We ran r²SCAN on HfAl2Si in Cmcm and found that its electron-phonon coupling constant λ is 0.319 and its electrons' mean free path at 300 K is 9.857 nm.
When IrSi2 in Fm-3m is calculated with r²SCAN, the electron-phonon coupling constant λ is 0.714 and the electrons' mean free path at 300 K is 6.660 nm.
When TaW in Pmm2 is calculated with r²SCAN, the electron-phonon coupling constant λ is 0.982 and the electrons' mean free path at 300 K is 1.991 nm.
When GaAlNAs in R3m (+2.4% shear strain between [0001] and [11-20]) is calculated with r²SCAN (remark: doubtful), the electron-phonon coupling constant λ is 0.241 and the electrons' mean free path at 300 K is 12.46 nm.
We ran r²SCAN on Ir2RhCu in Pmm2 (on the lattice of Ir2RhPt) and found that its electron-phonon coupling constant λ is 0.401 and its electrons' mean free path at 300 K is 4.802 nm.
When WMo2Ru5 in Fmm2 is calculated with r²SCAN, the electron-phonon coupling constant λ is 0.617 and the electrons' mean free path at 300 K is 4.489 nm.
When TaW3 in Immm is calculated with r²SCAN, the electron-phonon coupling constant λ is 0.162 and the electrons' mean free path at 300 K is 27.79 nm.
We ran r²SCAN on Ti3Nb in Cmcm and found that its electron-phonon coupling constant λ is 0.912 and its electrons' mean free path at 300 K is 1.555 nm.
When V6WGe in Pm-3 is calculated with r²SCAN, the electron-phonon coupling constant λ is 0.475 and the electrons' mean free path at 300 K is 2.252 nm.
We ran r²SCAN on InCu4Sn in F-43m and found that its electron-phonon coupling constant λ is 0.305 and its electrons' mean free path at 300 K is 15.50 nm.
When LaNi4Al in Cmmm is calculated with r²SCAN, the electron-phonon coupling constant λ is 0.184 and the electrons' mean free path at 300 K is 10.71 nm.
When CuAl7 in Fmmm (on the lattice of AgAl7) is calculated with r²SCAN, the electron-phonon coupling constant λ is 0.549 and the electrons' mean free path at 300 K is 11.94 nm.
When Zr3Pd in Pm-3n is calculated with GGA-PBEsol (remark: doubtful), the electron-phonon coupling constant λ is 1.189 and the electrons' mean free path at 300 K is 1.495 nm.
We ran r²SCAN on infinite-layer SrCuO2 in P4/mmm (+3.6% uniaxial strain along [110], other dimensions held) and found that its electron-phonon coupling constant λ is 0.192 and its electrons' mean free path at 300 K is 13.31 nm.
We ran r²SCAN on A15 Ti3Pd and found that its electron-phonon coupling constant λ is 0.762 and its electrons' mean free path at 300 K is 1.515 nm.
We ran r²SCAN on HfGe in Fm-3m and found that its electron-phonon coupling constant λ is 0.219 and its electrons' mean free path at 300 K is 13.35 nm.
We ran r²SCAN on RuNi2Cu in P-6m2 (-1.5% uniaxial strain along [1-100]) and found that its electron-phonon coupling constant λ is 0.299 and its electrons' mean free path at 300 K is 7.524 nm.
When NbGa in Cmmm is calculated with r²SCAN, the electron-phonon coupling constant λ is 0.524 and the electrons' mean free path at 300 K is 7.718 nm.
We ran r²SCAN on HfMo2TiN2 in Pm (on the lattice of HfZr2TiN2) (remark: doubtful) and found that its electron-phonon coupling constant λ is 1.151 and its electrons' mean free path at 300 K is 1.249 nm.
We ran r²SCAN on HfNb2TaC4 in Pmmm and found that its electron-phonon coupling constant λ is 0.905 and its electrons' mean free path at 300 K is 3.610 nm.
We ran r²SCAN on BaMg4La in F-43m and found that its electron-phonon coupling constant λ is 0.467 and its electrons' mean free path at 300 K is 4.274 nm.
When W6MoSn in Pm-3 is calculated with r²SCAN, the electron-phonon coupling constant λ is 0.540 and the electrons' mean free path at 300 K is 4.547 nm.
We ran r²SCAN on Ti2PtPd in Cmmm and found that its electron-phonon coupling constant λ is 0.611 and its electrons' mean free path at 300 K is 3.519 nm.
When TiPdZn2 in F-43m is calculated with r²SCAN, the electron-phonon coupling constant λ is 0.325 and the electrons' mean free path at 300 K is 4.796 nm.